[r²SCAN+rVV10] Si(111), with one H on each top Si atom, band of the bend of SiH bonded to three Si (mixed with the symmetric Si-C stretch of CH3 bonded to Si; 9 modes per cell) at the reacting site after the step Si-H* + SiMe3(NMe2) → Si-SiMe3* + HNMe2, 1.2 nm² cell (remark: the product may have lower forms): lowest harmonic frequency in the band = 619 1/cm, harmonic vibrational frequency of the band's highest mode = 661 1/cm
[r²SCAN+rVV10] α-cristobalite SiO2(101) with 4.9 NH2 per nm², band of the rock of CH3 bonded to Si (mixed with the antisymmetric Si-C stretch of CH3 bonded to Si; the 3rd highest in wavenumber of 3 such; 2 modes per cell) at the reacting site after the step N-H* + SiMe3(NMe2) → N-SiMe3* + HNMe2, 1.6 nm² cell (remark: such values missed their lab check in r2SCAN+rVV10; one of several forms of this termination; the product may have lower forms): lowest harmonic frequency in the band = 663 1/cm, harmonic vibrational frequency of the band's highest mode = 693 1/cm